1. solid Re(C5H4NO)(CO)4 (C5H4NO has SMILES [O-]C=C1C=CC=N1), P21/c molecular crystal with 4 formula units in the primitive unit cell: r2SCAN-D4//rev-vdW-DF2 (remark: the same calculation in rev-vdW-DF2 missed its lab check on differences between like compounds; melting and decomposition are ignored; this method overstates metal-organics' vapor pressures, on average over tenfold; a free molecule wasn't fully relaxed) log10 of the vapor pressure in Pa (0 °C) -0.4, log10 of the vapor pressure in Pa (25 °C) 1.0, log10 of the vapor pressure in Pa (50 °C) 2.2, log10 of the vapor pressure in Pa (100 °C) 4.0, sublimation temperature at a vapor pressure of 1 Torr 323 K